Simulation summary

Within rVV10, MoPtSe2Te2 (space group P-3m1, no. 164) is found to have a formation energy from the elements of -0.2 eV per atom.

Within PET-OMat-S (machine-learned potential), Sc2IrNi2Pt (space group C2/c, no. 15) is found to have a formation energy from the elements of -0.8 eV per atom.

RuFe3Cd4 (space group P4/mmm, no. 123) was studied in r²SCAN, where its formation energy from the elements equals 0.4 eV per atom.

Rb2LaBiS4 (space group P2/m, no. 10) was studied in optB86b-vdW (remark: doubtful: it includes the strain energy of another functional's geometry), where its formation energy from the elements equals -1.5 eV per atom.

Pt4Zn3Al (space group I4/mmm, no. 139) was studied in r²SCAN, where its formation energy from the elements equals -0.8 eV per atom.

Ca2FeMoO6 (space group P4/mmm) was studied in r²SCAN (remark: doubtful), where its formation energy from the elements equals -2.5 eV per atom.

LiSeAsS (space group Cm, no. 8) was studied in DFT-LDA, where its formation energy from the elements equals -0.7 eV per atom.

Within MS-PBEl, SrAuBi (space group P-6m2, no. 187) is found to have a formation energy from the elements of -0.8 eV per atom.

Within optB86b-vdW, Mg2NiGaO6 (space group R3, no. 146) (remark: doubtful: it includes the strain energy of another functional's geometry) is found to have a formation energy from the elements of -1.9 eV per atom.

Within GGA-PBEsol, Cu2HgSnSe4 (space group I-4, no. 82) is found to have a formation energy from the elements of -0.3 eV per atom.

Within WC, W2MoGe6 (space group C222, no. 21) (remark: doubtful: it includes the strain energy of another functional's geometry) is found to have a formation energy from the elements of 0.0 eV per atom.

Within HSE, MgBe3Po4 (space group P-43m, no. 215) is found to have a formation energy from the elements of -0.3 eV per atom.